Computed values

* Sn₂RhLa₆ in P6̄2m: SOGGA electronic DOS in a window of about ±0.2 eV centered on the Fermi energy 1.397 states/eV per atom